{"compound": "a-SiO2 with OH coverage of 4.1 nm⁻²", "system": "Zr atom (in a molecule with no bond to the surface; bonded to 3 N and 5 C) of intact adsorbed ZrCp(NMe2)3, adsorbed at an areal density of 0.69/nm²", "method": "r²SCAN ΔSCF on r²SCAN+rVV10 geometries", "remark": "its lab check passed, but had no case like this; one small patch, and a learned potential made the glass; the surface is metastable, as it has a lower form; its calibration, in a metal, may not carry over; at best metastable, as a reacted form is lower; less sure for a transition metal in a compound", "core-level Zr 3d5/2 binding energy (from the vacuum level of the adsorbate-free surface, calibrated to one measured line) [eV]": 186.33}
{"compound": "monoclinic ZrO2(001) after fluorination, with 7.5 F atoms/nm² in bridge sites", "system": "surface Zr atom (bonded to 5 O and 2 F; 1.4 Å below the surface's top heavy atom; one of 4 alike)", "method": "HSE06 ΔSCF on r²SCAN+rVV10 geometries", "remark": "its lab check passed, but had no case like this; its calibration, in a metal, may not carry over; less sure for a transition metal in a compound", "core-level Zr 3d5/2 binding energy (from the vacuum level, calibrated to one measured line) [eV]": 188.16}
{"compound": "(0001) face of beta-Si3N4 bearing 6.0 NH2 and 6.0 NH species per square nanometre", "system": "Zr atom (bonded to 4 Cl, and to N of the surface) of intact adsorbed ZrCl4, adsorbed at an areal density of 0.67/nm²", "method": "HSE06 ΔSCF on r²SCAN+rVV10 geometries", "remark": "its lab check passed, but had no case like this; its calibration, in a metal, may not carry over; less sure, as electrons probably drifted into a level that the hole pulls down; less sure for a transition metal in a compound", "core-level Zr 3d5/2 binding energy (from the vacuum level of the adsorbate-free surface, calibrated to one measured line) [eV]": 186.74}
{"compound": "hydroxylated α-Al2O3(0001) surface with 15.3 bridging OH groups per nm²", "system": "Zr atom (in Cl3Zr; bonded to 3 Cl, and to 3 O of the surface) of the adsorbed product of the step O-H* + ZrCl4 → O-ZrCl3* + HCl, adsorbed at an areal density of 0.73/nm²", "method": "r²SCAN ΔSCF on r²SCAN+rVV10 geometries", "remark": "its lab check passed, but had no case like this; its calibration, in a metal, may not carry over; the product may have lower forms; less sure for a transition metal in a compound", "core-level Zr 3d5/2 binding energy (from the vacuum level of the adsorbate-free surface, calibrated to one measured line) [eV]": 186.30}
{"compound": "bare Ru(0001)", "system": "Zr atom (bonded to 3 N and 5 C) of intact adsorbed ZrCp(NMe2)3, coverage 0.99 per nm²", "method": "r²SCAN ΔSCF on r²SCAN+rVV10 geometries", "remark": "its lab check passed, but had no case like this; its calibration, in a metal, may not carry over; less sure for a transition metal in a compound", "core-level Zr 3d5/2 binding energy (from the Fermi level, calibrated to one measured line) [eV]": 180.49}
{"compound": "Si(100)-(2×1), with one H on each dimer atom", "system": "Zr atom (in Cl3Zr; bonded to 3 Cl, and to Si of the surface) of the adsorbed product of the step Si-H* + ZrCl4 → Si-ZrCl3* + HCl, coverage 0.85 per nm²", "method": "PBEsol ΔSCF on r²SCAN+rVV10 geometries", "remark": "its lab check passed, but had no case like this; its calibration, in a metal, may not carry over; the product may have lower forms; less sure, as electrons probably drifted into a level that the hole pulls down; less sure for a transition metal in a compound", "core-level Zr 3d5/2 binding energy (from the vacuum level of the adsorbate-free surface, calibrated to one measured line) [eV]": 185.98}
{"compound": "a-InGaZnO4 with OH coverage of 6.9 nm⁻²", "system": "Zr atom (in Cl2HOZr; bonded to O and 2 Cl, and to 2 O of the surface) of the adsorbed product of the step O-ZrCl3* + H2O → O-ZrCl2(OH)* + HCl (earlier: ZrCl4 binds at O-H and loses Cl as HCl), adsorbed at an areal density of 0.86/nm²", "method": "HSE06 ΔSCF on r²SCAN+rVV10 geometries", "remark": "its lab check passed, but had no case like this; one small patch, and a learned potential made the glass; the surface is metastable, as it has a lower form; its calibration, in a metal, may not carry over; the product may have lower forms; less sure for a transition metal in a compound", "core-level Zr 3d5/2 binding energy (from the vacuum level of the adsorbate-free surface, calibrated to one measured line) [eV]": 186.37}
{"compound": "hydroxylated m-HfO2(-111) with terminal and bridging OH coverages of 2.3 and 2.3 nm⁻²", "system": "Zr atom (in Cl3Zr; bonded to 3 Cl, and to 3 O of the surface) of the adsorbed product of the step O-H* + ZrCl4 → O-ZrCl3* + HCl, adsorbed at an areal density of 0.76/nm²", "method": "r²SCAN ΔSCF on r²SCAN+rVV10 geometries", "remark": "its lab check passed, but had no case like this; its calibration, in a metal, may not carry over; the product may have lower forms; less sure for a transition metal in a compound", "core-level Zr 3d5/2 binding energy (from the vacuum level of the adsorbate-free surface, calibrated to one measured line) [eV]": 187.22}
{"compound": "Mo(110), with half a layer of O in threefold hollows (2×1)", "system": "Zr atom (bonded to 4 N, and to 2 O of the surface) of intact adsorbed Zr(NMe2)4, coverage 0.89 per nm²", "method": "PBEsol ΔSCF on r²SCAN+rVV10 geometries", "remark": "its lab check passed, but had no case like this; partly dissociated, with a bond stretched by over 18%; its calibration, in a metal, may not carry over; less sure for a transition metal in a compound", "core-level Zr 3d5/2 binding energy (from the Fermi level, calibrated to one measured line) [eV]": 180.50}
{"compound": "AlN(0001) with three NH2 and one NH3 per four outermost Al atoms, one on each", "system": "Zr atom (bonded to 4 Cl, and to 3 N of the surface) of intact adsorbed ZrCl4, adsorbed at an areal density of 1.00/nm²", "method": "r²SCAN ΔSCF on r²SCAN+rVV10 geometries", "remark": "its lab check passed, but had no case like this; the slab has an unscreened polarization field; the slab's own field lowers the top's lines by roughly 0.55 eV against the substrate's; its calibration, in a metal, may not carry over; less sure for a transition metal in a compound", "core-level Zr 3d5/2 binding energy (from the vacuum level of the adsorbate-free surface, calibrated to one measured line) [eV]": 185.45}